Calculated properties

platinum tin silicide Pt7SnSi2 [I4/mmm, no. 139] by RPBE (remark: −0.63 eV on another face) => H adsorption energy (RPBE) -0.36 eV
CsCl-type ZrPd, (211)-oriented surface by LDA => surface energy 1.75 J m⁻²